Simulation summary

At the r²SCAN+rVV10 level, Sc2GeSb2Te7 (space group P-3m1) shows an electron effective mass of 0.85 electron masses.